Crystal	Symmetry	Case	Functional	Remark	Surface energy [J m-2]
RuHf2Si2	P4/mbm, no. 127	(1 0 0) slab, 12.5 Å slab	TM	doubtful: it includes the strain energy of another functional's geometry	2.79